TlHClBr(010) surface [Cm], slab thickness = 10.0 Å / HISS / VBM depth below vacuum 6.96 eV
RuCoNi2Si8 [I4/mmm], neutral Si vacancy (site 1 of 2), 24-atom cell / r2SCAN / electronic density of states near the Fermi level (within about 0.4 eV) 0.320 states/eV per atom
Ge3Si5 [P-4m2], neutral Ge vacancy (V_Ge) (site 2 of 2), 32-atom supercell, Ge-rich conditions / LDA (remark: doubtful: it includes the strain energy of another functional's geometry) / E_f 3.51 eV
sulphotsumoite (Bi3Te2S) / HSE06+D3(BJ) / calculated energy of the lowest unoccupied state relative to the highest occupied state 0.058 eV
Hg3Cd3S2Te4 [Pm], neutral Te vacancy (V_Te) (site 2 of 4), 24-atom host supercell / r2SCAN / calculated largest eigenvalue gap in the neighborhood of the Fermi level 0.303 eV / calculated energy of the lowest unoccupied state relative to the highest occupied state 0.303 eV
AmI2 [P21/c], Br incorporated on the I sublattice (Br_I) (3-fold site), 1 out of 16 / PBEsol / total magnetization of the cell 56 μB / maximum spin magnetic moment on a single atom 6.624 μB
MgCd2SSe2 [P3m1] / PET-OMat-S (machine-learned potential) / lowest ω_opt(Γ) (< 0 if imaginary) 45.03 cm^-1
Rh5LaSrAs2 [P4/mmm] / WC / electronic density of states near the Fermi level (within about 0.4 eV) 0.511 states/eV per atom